First-principles data

With r2SCAN, we obtain for ZrZn3 (space group P63/mmc) a 4d orbital population per Zr atom (occupied states) of 4.0, a mean energy of the filled zirconium 4d states measured from the Fermi level of -1.92 eV, a 3d orbital population per Zn atom (occupied states) of 9.9 and a mean energy of the filled zinc 3d states measured from the Fermi level of -7.50 eV. Calculations on Ac3Al5SnO14 (space group P321) with r2SCAN yield a conduction-band density-of-states effective mass of 0.41 m₀, a 300 K effective density of conduction-band states NC of 6.5e+18 cm^-3, an energy offset of the second conduction band from the first of 1.30 eV, a hole effective mass of 5.0 m₀, a hole DOS mass mdh of 8.3 m₀ and an effective density of states for holes at T = 300 K of 6e+20 cm^-3. Calculations on tetragonal BaAu2GaSn (space group P4/nmm, no. 129) with r2SCAN yield an interband ε2 at 3 eV of 8.0 and an interband ε2 at 5 eV of 6.0. With r2SCAN + SOC, we obtain for C14H13BClF2N3O (space group P-1) a VB spin splitting of 0.00 meV, a valence-band spin-splitting constant of 0.00 eV Å, a SOC-induced conduction-band spin splitting of 0.00 meV and a spin-splitting parameter α of the conduction band of 0.00 eV Å. With r2SCAN, we obtain for orthorhombic BaMg2In3 (space group Cmcm, no. 63) a nearest-neighbour bond length d(Mg–In) of 2.90 Å, a shortest In–In bond length of 3.02 Å and a nearest-neighbour bond length d(Ba–In) of 3.63 Å. Calculations on β-cesium tin iodide with r2SCAN+rVV10 yield a principal component of the electric field gradient at the cesium site of 4.52 ×10²¹ V/m², an EFG asymmetry parameter η at the Cs site of 0.43, a Cs quadrupolar coupling constant CQ (absolute value) of 0.375 MHz, a highest ν_NQR(Cs) of 0.079 MHz, a principal component of the electric field gradient at the tin site of 0.45 ×10²¹ V/m² and an EFG asymmetry parameter η at the Sn site of 0.00. With r2SCAN+rVV10, we obtain for monoclinic C4H4KN3O5 (space group P2_1/c, no. 14) a hole mass along an axis tilted 21° from [101] of 8.8 m₀ and a mh* along b of 13 m₀. With r2SCAN, we obtain for cubic NiPtZnAl (space group F-43m, no. 216) a calculated Eg of 0.00 eV. Calculations on orthorhombic Sc2Mo3Si4 (space group Pnma, no. 62) with r2SCAN yield a plasma frequency of 0.86 eV, an RMS Fermi velocity of 1.36 ×10⁵ m/s, a figure of merit ρ0λ of 99.7 ×10⁻¹⁶ Ω m², a minimum plasma frequency of 0.70 eV, a largest principal plasma frequency of 1.04 eV and a ρλ product along the best axis of 69.2 ×10⁻¹⁶ Ω m². With r2SCAN, we obtain for tetragonal Mg3AgAu12 (space group P4/mmm, no. 123) a C11 of 153 GPa, a C12 of 118 GPa, a C13 of 118 GPa, a C33 of 155 GPa, a C44 of 32.2 GPa and a C66 of 32.1 GPa. With r2SCAN + SOC, we obtain for SrIrF6 (space group R-3) an anisotropy constant K of -7.77 MJ/m³, a magneto-crystalline anisotropy energy E_MCA of -6.2 meV per magnetic atom and a spin contribution to the magnetization of 0.09 T. With r2SCAN, we obtain for monoclinic Nb2V3W2 (space group C2/m, no. 12) an interband ε2 at 3 eV of 18 and an interband ε2 at 5 eV of 17. Calculations on tetragonal Ni2MnAl (space group I4/mmm, no. 139) with r2SCAN yield a mean imaginary part of the interband dielectric function from 800 to 2500 nm of 7.4. Calculations on La2Pt6GeB (space group I4mm) with r2SCAN (remark: metallic, and in good metals electrons carry most of the heat) yield a K/G of 3.02, a longitudinal acoustic velocity of 3.98 km/s, a shear wave velocity of 1.91 km/s, a mean sound velocity vm of 2.14 km/s, a Debye temperature θD of 243 K and a theoretical minimum κL of 0.63 W m⁻¹ K⁻¹. With r2SCAN+rVV10, we obtain for trigonal Cs2NaRuCl6 (space group P-3m1, no. 164) an average net Bader charge per Cs atom of 0.88 e, an average net Bader charge per Na atom of 0.87 e, an average net Bader charge per Ru atom of 1.19 e and an average net Bader charge per Cl atom of -0.64 e. With r2SCAN, we obtain for tetragonal TaNi4Zn3 (space group P4/mmm, no. 123) an unscreened Drude plasma frequency ħω_p of 5.20 eV, a lowest volume plasmon energy Ep of 14.47 eV, a −Re(ε)/Im(ε) at a wavelength of 633 nm of 0.42, a solar absorptance αs (opaque) of 36 %, a luminous transmittance T_lum for a 10 nm thin film of 29 % and a width of the hyperbolic region of 0.00 eV. Calculations on orthorhombic Y2FeCu (space group Amm2, no. 38) with r2SCAN yield a B0 of 66 GPa. With r2SCAN+rVV10, we obtain for monoclinic C8H10Cu2F4N4O2 (space group P2_1/c, no. 14) a 3d orbital population per Cu atom (occupied states) of 9.2, a band center ε_3d − E_VBM of occupied Cu states of -2.19 eV, a 2p orbital population per C atom (occupied states) of 2.3, a band center ε_2p − E_VBM of occupied C states of -6.14 eV, a 2p orbital population per O atom (occupied states) of 5.0 and a band center ε_2p − E_VBM of occupied O states of -5.25 eV. With r2SCAN, we obtain for the 121Sb Mössbauer resonance in rhombohedral Mo6SbS8 (space group R-3, no. 148) a chemical isomer shift of antimony with respect to InSb of -7.66 mm/s, an e²qQ for Sb of 0.34 mm/s, a principal component of the electric field gradient at the antimony site of -0.78 ×10²¹ V/m² and an EFG asymmetry parameter η at the Sb site of 0.00. With r2SCAN+U shifted to the HSE06 gap, we obtain for monoclinic Cu2CoF6 (space group C2/m, no. 12) a long-wavelength index of refraction of 1.59, an optical permittivity ε_opt of 2.52, a n(589 nm) of 1.61, a Δn(λ → ∞) of 0.185, an optical birefringence at 589 nm of 0.217 and an Abbe number of 31. With r2SCAN, we obtain for cubic Yb2MgS4 (space group Fd-3m, no. 227) a density of 4.96 g/cm3. With r2SCAN, we obtain for monoclinic RbTlMoO4 (space group P2_1/m, no. 11) an energy separation between the two highest valence bands of 0.93 eV. Calculations on orthorhombic SrPd4Pt (space group Cmmm, no. 65) with r2SCAN yield an optical absorption per unit volume of a small spherical particle in water between 400 and 700 nm of 18 μm²/μm³ and an optical absorption per unit volume of a small spherical particle in water between 700 and 1350 nm of 4.3 μm²/μm³. With r2SCAN+U, we obtain for Na2ZnCoF6 (space group P21/c) a hole effective mass at 7° from the c* axis of 18 m₀, a mh* along b of 31 m₀ and a hole effective mass at 7° from the a axis of 36 m₀.